First-principles data

## AgNi on amorphous HfO2
DFT (r2SCAN) results
remark: a learned potential made the glass
Φ<sub>m</sub>,vac (separated metal slab): 4.24 eV
unrelaxed W<sub>sep</sub>: 0.786 J/m²

## interface between Pt<sub>3</sub>Cr and a-HfSiO<sub>4</sub>
DFT (r2SCAN) results
remark: a learned potential made the glass
Φ<sub>m</sub>,vac (separated metal slab): 4.82 eV
unrelaxed W<sub>sep</sub>: 1.15 J/m²

## Pt3Ca on amorphous Al2O3
DFT (r2SCAN) results
remark: a learned potential made the glass
Φ<sub>m</sub>,vac (separated metal slab): 2.70 eV
unrelaxed W<sub>sep</sub>: 2.23 J/m²

## interface between Pt<sub>3</sub>Hf and a-HfSiO<sub>4</sub>
DFT (r2SCAN) results
remark: a learned potential made the glass
Φ<sub>m</sub>,vac (separated metal slab): 4.56 eV
unrelaxed W<sub>sep</sub>: 1.19 J/m²

## interface between HfMn and a-HfO<sub>2</sub>
DFT (r2SCAN) results
remark: a learned potential made the glass
Φ<sub>m</sub>,vac (separated metal slab): 3.48 eV
unrelaxed W<sub>sep</sub>: 3.63 J/m²